Simulation summary

Compound, Symmetry, Case, Method, Remark, Result, observed
rutile-type silicon(IV) oxide, -, -, DFT (PBEsol), -, hole eff. mass (directional harmonic avg.) 1.223 m0, -
monoclinic Bi4SeS3Cl4, Pm, -, DFT-LDA, -, hole eff. mass (directional harmonic avg.) 0.804 m0, -
monoclinic Hf2TiS6, C2/m, "nanosheet, 1-layer", GLLB-SC, -, hole eff. mass (directional harmonic avg.) 0.266 m0, -
hexagonal ordered Cs0.5Rb0.5MgCl3, P-6m2, -, DFT-LDA, -, hole eff. mass (directional harmonic avg.) 2.032 m0, -
monoclinic ordered Mg0.125Cd0.125Zn0.75O, Cm, -, PBE+D3(BJ), -, hole eff. mass (directional harmonic avg.) 0.546 m0; formation energy referenced to the Cm phases of CdZn3O4 and MgZn3O4 3.992 meV/atom, -
trigonal In2GaAl3P6, P31m, -, DFT (PBE), -, hole eff. mass (directional harmonic avg.) 0.300 m0; formation energy referenced to the P3m1 phases of InAlP2 and GaAlP2 -4.184 meV/atom, -
trigonal MgSnN2 (magnesium tin nitride), P3m1, -, LAK, doubtful, hole eff. mass (directional harmonic avg.) 0.426 m0, -
trigonal WSeTe, P-3m1, "nanosheet, 1-layer", r²SCAN+D3(BJ), -, hole eff. mass (directional harmonic avg.) 0.499 m0, -
zircon-type scandium(III) phosphate, -, -, DFT (PBE), doubtful, hole eff. mass (directional harmonic avg.) 2.490 m0, -
orthorhombic Ba2OI2, Ibam, -, DFT (PBE), doubtful, hole eff. mass (directional harmonic avg.) 1.814 m0, -
trigonal PtS2 (platinum disulphide), P-3m1, "nanosheet, thickness of 3 layers", PBE+D3(BJ), -, hole eff. mass (directional harmonic avg.) 1.081 m0, -
bct carbon, I4/mmm, -, DFT (r2SCAN), -, hole eff. mass (directional harmonic avg.) 0.468 m0; largest normal-mode wavenumber at the simulation cell's Brillouin-zone center 1341 1/cm, "C (diamond, Fd-3m): hole mass 1.1 m_e (single crystal, effective mass from Hall data, natural p-type, Hall measurements)"
La3YAl4O12, Im-3m, -, DFT (PBE), doubtful, hole eff. mass (directional harmonic avg.) 0.873 m0, -
Sc3Ga2N5, I4/mmm, -, DFT (r2SCAN), -, hole eff. mass (directional harmonic avg.) 0.330 m0, -
cubic ordered AlAs0.75P0.25, P-43m, -, RPBE, -, hole eff. mass (directional harmonic avg.) 0.258 m0; modulus of rigidity (Hill average) 41.33 GPa; Young's modulus (Voigt–Reuss–Hill average) 102.9 GPa; largest normal-mode wavenumber at the simulation cell's Brillouin-zone center 378.5 1/cm; formation energy referenced to the F-43m phases of AlP and AlAs 6.280 meV/atom; Poisson's ratio (Hill) 0.245, -
orthorhombic ordered In0.25Al0.75As0.5Sb0.5, Pmm2, -, DFT-LDA, -, hole eff. mass (directional harmonic avg.) 0.151 m0, -